DFT results

isolated slab with 12 metal-atom layers built from bulk ferroelectric Pca21 Hf₀.₅Zr₀.₅O₂ in the (101) orientation, polar axis c, Hf and Zr in alternate planes, with 1 × (OH⁻ added on the positive face and H⁺ added on the negative face) per 37 Å² cell by r2SCAN+rVV10 (remark: not checked against measurements) => film-center polar displacement along the bulk polar direction divided by the bulk polar displacement 108 %, mid-film cation–anion polar displacement (in-plane magnitude) 0.220 Å, polar displacement Δz (cation minus anion) in the central layers of the slab, toward the positive surface 0.220 Å
isolated slab with 8 metal-atom layers built from bulk ferroelectric Pca21 ZrO₂ in the (011) orientation, polar axis c, with 1 H2O taken up on each face per 38 Å² cell by r2SCAN+rVV10 (remark: not checked against measurements; it may have no barrier to the lower form; only metastable) => film-center polar displacement along the bulk polar direction divided by the bulk polar displacement 63 %, mid-film cation–anion polar displacement (in-plane magnitude) 0.192 Å, polar displacement Δz (cation minus anion) in the central layers of the slab, toward the positive surface 0.067 Å
isolated slab with 8 metal-atom layers built from bulk ferroelectric Pca21 HfO₂ in the (101) orientation, polar axis c, with 1 H2O taken up on each face per 36 Å² cell by r2SCAN+rVV10 (remark: not checked against measurements; it may have no barrier to the lower form; only metastable) => film-center polar displacement along the bulk polar direction divided by the bulk polar displacement 50 %, mid-film cation–anion polar displacement (in-plane magnitude) 0.148 Å, polar displacement Δz (cation minus anion) in the central layers of the slab, toward the positive surface 0.062 Å
isolated ZnO(0001) slab of 6 cation planes built from the P6_3mc wurtzite phase, 2×2 cell, with 2 × (F⁻ added on the positive face and H⁺ added on the negative face) per 36 Å² cell by r2SCAN+rVV10 (remark: not checked against measurements) => film-center polar displacement along the bulk polar direction divided by the bulk polar displacement 103 %, mid-film cation–anion polar displacement (in-plane magnitude) 0.002 Å, polar displacement Δz (cation minus anion) in the central layers of the slab, toward the positive surface 0.641 Å
isolated GaN(10-10) slab of 6 cation planes built from the P6_3mc wurtzite phase, at +2% biaxial strain, bare by r2SCAN+rVV10 (remark: not checked against measurements) => film-center polar displacement along the bulk polar direction divided by the bulk polar displacement 102 %, mid-film cation–anion polar displacement (in-plane magnitude) 0.676 Å, magnitude of the out-of-plane cation–anion polar displacement at the film center 0.000 Å